Calculated properties

crystal  system  theory  remark  result
dissociation of adsorbed SiCl4 into adsorbed SiCl3 and Cl on Ni/Si-terminated NiSi(010) (b < a < c setting)  -  harmonic transition-state theory on r²SCAN+rVV10//rev-vdW-DF2  the same calculation in rev-vdW-DF2 missed its lab check on barriers  log10(k1/s⁻¹), forward step, T = 200 °C 6.9; log10(k1/s⁻¹), forward step, T = 300 °C 7.9; log10(k1/s⁻¹), forward step, T = 400 °C 8.5; log10(k_rev/s⁻¹) at 300 °C, per site at unit coverages -4.9; log10 of the fraction of gas-phase collisions with the surface that lead to reaction at 300 °C -4.2
wurtzite ZnO with Mg on 50% of the cation sites  (0001) film at -2% biaxial strain, one quasi-random Zn24Mg24O48 cell, uniform polarization reversal through the layered hexagonal structure  DFT-LDA  the same calculation in r2SCAN+rVV10 missed its lab check; real films switch at far lower fields  theoretical intrinsic coercivity from the steepest slope of the polarization-reversal path, forward 33.6 MV/cm; intrinsic coercive field from the maximum slope of the switching path, backward 33.6 MV/cm
reaction TiCpCl3* + Si* → TiCpCl2* + SiCl* on Si-terminated C49-TiSi2(021) (axes a < c < b)  -  optB88-vdW//rev-vdW-DF2  the same calculation in rev-vdW-DF2 missed its lab check; a lower path, on which other bonds change too, may exist; the barrier may be too low, as DFT didn't follow the whole path  Ea relative to separately adsorbed reactants 0.33 eV
conversion of adsorbed AlH(CH3)2 and adsorbed IrF6 into adsorbed AlH(CH3)2F and adsorbed IrF5 on Al/Ir-terminated IrAl(110)  -  harmonic transition-state theory on r²SCAN+rVV10//rev-vdW-DF2  the same calculation in rev-vdW-DF2 missed its lab check on barriers; a bond is so stretched that an adsorbate may be little more than its pieces; the barrier may be far too high, as the path may not begin at the reactant's lowest pose; the saddle is mainly another motion than the bond's breaking; further bonds break past the saddle  log10(k_rev/s⁻¹) at 300 °C, per site at unit coverages -19.6